## Pt2Ni, (0001) film, about 13 Å thick ({111} on the underlying cubic axes), with Pd for the outermost Pt
DFT-PBEsol results
work function: 5.14 eV

## (11-20)-oriented ZnMgO2 surface (space group P3m1, no. 156), film thickness 6.5 Å
DFT (LDA) results
ionization energy: 6.21 eV

## Sb4P3Cl3 (space group Pm, no. 6), sulfur atom occupying a chlorine lattice site (SCl) (site 6 of 6), 8.33% S-doped
PBE+D3(BJ) results
density of states within about 0.4 eV of the Fermi level: 0.164 states/eV per atom

## Ti2SiGe (space group Pmma), Sb substituting for Si, 12.5% Sb
DFT-PBEsol results
density of states within about 0.4 eV of the Fermi level: 0.731 states/eV per atom